formula & space group & functional & remark & formation energy [eV per atom] \\
\hline
HfMo8 & I4/mmm & PET-OMat-S (machine-learned potential) & - & -0.05 \\
CeTeF & P63/mmc & PBEsol & - & -2.48 \\
Pb$_5$HgSe$_6$ & C2/m, No. 12 & SCAN & doubtful: it includes the strain energy of another functional's geometry & -0.49 \\
La$_2$Ni$_4$PdSi$_3$ & P$\bar{4}$m2, No. 115 & r²SCAN & - & -0.68 \\
ordered Ba$_{0.25}$Sr$_{0.75}$PtTe & C2/m, No. 12 & PBEsol & doubtful: it includes the strain energy of another functional's geometry & -1.03 \\
Lu$_3$ZrAs$_4$ & Cmmm, No. 65 & optB86b-vdW & - & -1.39 \\
MgZrTe$_2$ & P6$_3$/mmc, No. 194 & r2SCAN+rVV10 & - & -0.95 \\
Ag$_2$GeS$_2$Te & Cmc2$_1$, No. 36 & MACE-MPA-0 (machine-learned potential) & - & -0.19 \\